Q: What does HSE06 ΔSCF on r2SCAN+rVV10 geometries give for a C atom (bonded to 3 H and C; C-C 1.57 Å) of intact adsorbed ZnEt2 on AlN(0001) with 0.75 F per top-layer Al atom (adsorbed at a surface density of 1.00 × 10¹⁴ per cm²) (remark: its lab check passed, but had no case like this; the slab has an unscreened polarization field; the slab's own field lowers the top's lines by roughly 0.55 eV against the substrate's; at best metastable, as a reacted form is lower; a bond of the surface opens)?
A: The core-level C 1s binding energy (from the vacuum level of the adsorbate-free surface, calibrated to one measured line) is 291.15 eV.

Q: What does r2SCAN ΔSCF on r2SCAN+rVV10 geometries give for a C atom (bonded to H and 2 C; one of 5 alike) of intact adsorbed aniline on clean amorphous Al2O3 surface (adsorbed at a surface density of 0.90 × 10¹⁴ per cm²) (remark: one small patch, and a learned potential made the glass)?
A: The core-level C 1s binding energy (from the vacuum level of the adsorbate-free surface, calibrated to one measured line) is 290.85 eV.

Task: estimate the PBEsol ΔSCF on r2SCAN+rVV10 geometries result for a C atom (in C7H9Mn; bonded to 3 C and Mn) of the adsorbed product of the step O-H* + Mn(EtCp)2 → O-Mn(EtCp)* + EtCpH on α-cristobalite SiO2(101) with 4.9 Q³ silanols/nm² (adsorbed at a surface density of 0.61 × 10¹⁴ per cm²) (remark: its lab check passed, but had no case like this; the product may have lower forms).
Answer: core-level C 1s binding energy (from the vacuum level of the adsorbate-free surface, calibrated to one measured line) 289.71 eV

Q: What does PBEsol ΔSCF on r2SCAN+rVV10 geometries give for a C atom (in C2H4; bonded to 2 H and C, and to Si of the surface) of reacted C2H4 (inserted into a surface Ge-Si bond) on chlorine-passivated Si0.5Ge0.5(100)-2×1 surface (one Cl on each dimer atom) (adsorbed at a surface density of 0.82 × 10¹⁴ per cm²) (remark: one random arrangement of the alloy; other products may be lower)?
A: The core-level C 1s binding energy (from the vacuum level of the adsorbate-free surface, calibrated to one measured line) is 289.66 eV.

Q: What does RPBE ΔSCF on r2SCAN+rVV10 geometries give for a C atom (in C5H5Co; bonded to H, 2 C and Co; one of 5 alike) of the adsorbed product of the step Co(C5H5)(CO)* → Co(C5H5)* + CO* (earlier: CoCp(CO)2 dissociates at its bond to CO) on bare Pt(111) (coverage 0.94 per nm²) (remark: its lab check passed, but had no case like this; the program warned about the relaxation's electronic state; the product may have lower forms)?
A: The core-level C 1s binding energy (from the Fermi level, calibrated to one measured line) is 283.94 eV.

Q: What does PBEsol ΔSCF on r2SCAN+rVV10 geometries give for a C atom (bonded to 3 H and In; one of 2 alike) of intact adsorbed InMe3 on clean (001) face of HfO2 in the monoclinic phase (adsorbed at a surface density of 0.95 × 10¹⁴ per cm²) (remark: its lab check passed, but had no case like this; the surface is metastable, as it has a lower form)?
A: The core-level C 1s binding energy (from the vacuum level of the adsorbate-free surface, calibrated to one measured line) is 289.38 eV.

Task: estimate the r2SCAN ΔSCF on r2SCAN+rVV10 geometries result for a C atom (bonded to 3 H and C) of intact adsorbed EtNH2 on bare (100)-oriented silicon surface with asymmetric dimers in a primitive (2×2) pattern (adsorbed at a surface density of 0.85 × 10¹⁴ per cm²).
Answer: core-level C 1s binding energy (from the vacuum level of the adsorbate-free surface, calibrated to one measured line) 290.87 eV

Q: What does r2SCAN ΔSCF on r2SCAN+rVV10 geometries give for a C atom (in a molecule with no bond to the surface; bonded to N and 2 C; C-N 1.36 Å, C-C 1.40 to 1.41 Å) of intact adsorbed benzotriazole on Ru(0001) with one fcc-bound H atom per top-layer Ru atom (adsorbed at a surface density of 0.99 × 10¹⁴ per cm²) (remark: its lab check passed, but had no case like this; a charge-transfer final state, so the main line may lie higher)?
A: The core-level C 1s binding energy (from the Fermi level, calibrated to one measured line) is 285.61 eV.

Q: What does HSE06 ΔSCF on r2SCAN+rVV10 geometries give for a C atom (in a molecule with no bond to the surface; bonded to 3 F and C; one of 2 alike) of intact adsorbed hexafluoroacetylacetone (enol) on non-crystalline Si3N4 functionalized with NH2 at 4.3 groups/nm² and NH at 4.3 groups/nm² (adsorbed at a surface density of 0.86 × 10¹⁴ per cm²) (remark: its lab check passed, but had no case like this; one small patch, and a learned potential made the glass; the surface is metastable, as it has a lower form; at best metastable, as a reacted form is lower; less sure, as electrons probably drifted into a level that the hole pulls down)?
A: The core-level C 1s binding energy (from the vacuum level of the adsorbate-free surface, calibrated to one measured line) is 297.36 eV.

Task: estimate the RPBE ΔSCF on r2SCAN+rVV10 geometries result for a C atom (bonded to 3 H and N; C-N 1.44 Å) of intact adsorbed Al(NMe2)3 on bare CoSi2(111), ending in a Si-Co-Si trilayer (coverage 0.91 per nm²) (remark: its lab check passed, but had no case like this; the hole is probably overscreened in this small cell).
Answer: core-level C 1s binding energy (from the Fermi level, calibrated to one measured line) 285.19 eV

Task: estimate the PBEsol ΔSCF on r2SCAN+rVV10 geometries result for a C atom (in C4H13N2Si; bonded to 3 H and N; 4.1 Å above the adsorbate-free surface's top heavy atom; one of 3 alike) of the adsorbed product of the step O-H* + SiH(NMe2)3 → O-SiH(NMe2)2* + HNMe2 on hydroxylated anatase TiO2(001) surface (4.7 terminal OH/nm²) (adsorbed at a surface density of 0.78 × 10¹⁴ per cm²) (remark: its lab check passed, but had no case like this; the real surface's full reconstruction is left out; the product may have lower forms).
Answer: core-level C 1s binding energy (from the vacuum level of the adsorbate-free surface, calibrated to one measured line) 291.40 eV

Task: estimate the r2SCAN ΔSCF on r2SCAN+rVV10 geometries result for a C atom (bonded to 3 H and Si; one of 2 alike) of intact adsorbed SiMe2(NMe2)2 on hydroxylated wz-ZnO(0001) (5.6 μ-OH nm⁻²) (adsorbed at a surface density of 0.92 × 10¹⁴ per cm²) (remark: its lab check passed, but had no case like this; the slab has an unscreened polarization field; the slab's own field lowers the top's lines by roughly 0.2 eV against the substrate's; a bond of the surface opens).
Answer: core-level C 1s binding energy (from the vacuum level of the adsorbate-free surface, calibrated to one measured line) 286.94 eV

Q: What does RPBE ΔSCF on r2SCAN+rVV10 geometries give for a C atom (in C8H13Pt; bonded to 3 H and Pt; C-Pt 2.02 Å) of the adsorbed product of the step Pt(MeCp)Me3 → Pt(MeCp)Me2* + Me* on clean (111) surface of rhodium (adsorbed at a surface density of 1.01 × 10¹⁴ per cm²) (remark: its lab check passed, but had no case like this; the product may have lower forms)?
A: The core-level C 1s binding energy (from the Fermi level, calibrated to one measured line) is 283.29 eV.

Q: What does HSE06 ΔSCF on r2SCAN+rVV10 geometries give for a C atom (bonded to H and 2 C; one of 4 alike) of intact adsorbed benzotriazole on clean (-111) face of ZrO2 in the monoclinic phase (adsorbed at a surface density of 0.75 × 10¹⁴ per cm²) (remark: its lab check passed, but had no case like this)?
A: The core-level C 1s binding energy (from the vacuum level of the adsorbate-free surface, calibrated to one measured line) is 290.91 eV.

Q: What does r2SCAN ΔSCF on r2SCAN+rVV10 geometries give for a C atom (in C10H14CuO4; bonded to 3 H and C; one of 4 alike) of the adsorbed product of the step Cu(acac)2 → Cu(acac)* + acac* on bare Cu(111) (coverage 1.14 per nm²) (remark: its lab check passed, but had no case like this; the product may have lower forms; the hole is probably overscreened in this small cell)?
A: The core-level C 1s binding energy (from the Fermi level, calibrated to one measured line) is 284.90 eV.

Q: What does RPBE ΔSCF on r2SCAN+rVV10 geometries give for a C atom (bonded to 3 F and C; C-F 1.34 to 1.37 Å, C-C 1.49 Å) of intact adsorbed hexafluoroacetylacetone (enol) on TiN(111) with NH adsorbed at 100% of the lattice positions that the next N atoms would occupy (adsorbed at a surface density of 1.08 × 10¹⁴ per cm²) (remark: its lab check passed, but had no case like this; an idealized termination; a bond of the surface opens)?
A: The core-level C 1s binding energy (from the Fermi level, calibrated to one measured line) is 292.10 eV.

Q: What does r2SCAN ΔSCF on r2SCAN+rVV10 geometries give for a C atom (bonded to O and 2 C) of intact adsorbed hexafluoroacetylacetone (enol) on bare Cu2O (111) substrate (adsorbed at a surface density of 0.81 × 10¹⁴ per cm²) (remark: its lab check passed, but had no case like this; another termination may be more stable; the surface is metastable, as it has a lower form; includes a rearrangement of the slab; at best metastable, as a reacted form is lower; less sure, as electrons probably drifted into a level that the hole pulls down)?
A: The core-level C 1s binding energy (from the vacuum level of the adsorbate-free surface, calibrated to one measured line) is 291.51 eV.

Q: What does r2SCAN ΔSCF on r2SCAN+rVV10 geometries give for a C atom (bonded to 2 H, C and Al, and to Ga of the surface) of intact adsorbed AlEt3 on bare GaN (10-10) substrate (adsorbed at a surface density of 1.01 × 10¹⁴ per cm²) (remark: its lab check passed, but had no case like this; at best metastable, as a reacted form is lower)?
A: The core-level C 1s binding energy (from the vacuum level of the adsorbate-free surface, calibrated to one measured line) is 289.36 eV.

Task: estimate the RPBE ΔSCF on r2SCAN+rVV10 geometries result for a C atom (in C2H6Ga; bonded to 3 H and Ga; one of 2 alike) of the adsorbed product of the step GaMe3 → GaMe2* + Me* on clean (0001) surface of cobalt (adsorbed at a surface density of 1.19 × 10¹⁴ per cm²) (remark: its lab check passed, but had no case like this; the product may have lower forms).
Answer: core-level C 1s binding energy (from the Fermi level, calibrated to one measured line) 283.22 eV

Task: estimate the RPBE ΔSCF on r2SCAN+rVV10 geometries result for a C atom (bonded to 3 H and C; one of 2 alike) of intact adsorbed SiMe3(NEt2) on clean (110) surface of tungsten (adsorbed at a surface density of 0.88 × 10¹⁴ per cm²) (remark: its lab check passed, but had no case like this; the hole is probably overscreened in this small cell; a charge-transfer final state, so the main line may lie higher).
Answer: core-level C 1s binding energy (from the Fermi level, calibrated to one measured line) 285.48 eV

Task: estimate the PBEsol ΔSCF on r2SCAN+rVV10 geometries result for a C atom (bonded to 3 H and Si; one of 3 alike) of intact adsorbed SiMe3(OMe) on bare (100)-oriented germanium surface with asymmetric dimers in a primitive (2×2) pattern (adsorbed at a surface density of 0.78 × 10¹⁴ per cm²) (remark: its lab check passed, but had no case like this).
Answer: core-level C 1s binding energy (from the vacuum level of the adsorbate-free surface, calibrated to one measured line) 289.30 eV

Task: estimate the PBEsol ΔSCF on r2SCAN+rVV10 geometries result for a C atom (in C2H6N; bonded to 3 H and N; one of 4 alike) of the adsorbed product of the step Ti(NMe2)3* → Ti(NMe2)2* + NMe2* (earlier: Ti(NMe2)4 dissociates at its bond to NMe2) on bare Ir(111) (coverage 0.98 per nm²) (remark: its lab check passed, but had no case like this; the product may have lower forms).
Answer: core-level C 1s binding energy (from the Fermi level, calibrated to one measured line) 284.85 eV

Q: What does RPBE ΔSCF on r2SCAN+rVV10 geometries give for a C atom (bonded to H and 2 C, and to Si of the surface) of intact adsorbed RuCp2 on clean NiSi(010) surface (indexed in Pnma with b as the shortest axis) (adsorbed at a surface density of 0.89 × 10¹⁴ per cm²) (remark: its lab check passed, but had no case like this; the thin slab distorts; the surface is metastable, as it has a lower form; partly dissociated, with a bond stretched by over 18%)?
A: The core-level C 1s binding energy (from the Fermi level, calibrated to one measured line) is 284.33 eV.

Q: What does PBEsol ΔSCF on r2SCAN+rVV10 geometries give for a C atom (bonded to H, O and C, and to N of the surface) of intact adsorbed MeCHO on a-Si2N2O with 1.7 NH2/nm², 3.4 OH/nm² and 3.4 NH/nm² (adsorbed at a surface density of 0.85 × 10¹⁴ per cm²) (remark: its lab check passed, but had no case like this; one small patch, and a learned potential made the glass; the surface is metastable, as it has a lower form; at best metastable, as a reacted form is lower)?
A: The core-level C 1s binding energy (from the vacuum level of the adsorbate-free surface, calibrated to one measured line) is 292.63 eV.